Calculated properties

crystal; symmetry; case; theory; remark; result
WNi4; C2/m; -; HISS; -; density of states within about 0.4 eV of the Fermi energy 0.455 states/eV per atom
Mg14ZrAl; Amm2, no. 38; gold at the magnesium position (Au_Mg) (site 5 of 7), 1 in 28; HSE06; -; substitutional energy -1.18 eV
(100) ordered Hg0.2Zn0.8Te surface; I-4m2, no. 119; 8.7 Å film; r2SCAN; -; surface energy per unit area 0.27 J/m²
(101) RbSrCl2Br surface; P4/mbm, no. 127; 4.7 Å film; rMS-RPBEl; doubtful: it includes the strain energy of another functional's geometry; surface energy per unit area 0.17 J/m²
(001) Zr8Si surface; I4/mmm, no. 139; 6.3 Å film; PBEsol; -; density of states within about 0.2 eV of the Fermi energy 1.272 states/eV per atom
Rh5CuAl6; Immm; -; PBEsol; -; Θ_D (elastic) 450.1 K
CdHg2Te3; Cc; (010) surface, 6.9 Å film; r2SCAN; -; calculated energy band gap 1.23 eV
Mg4HfSnO8; F-43m, no. 216; -; TASK; -; "calculated maximum gap around the Fermi energy 4.333 eV; calculated gap between the highest occupied and lowest unoccupied levels 4.333 eV"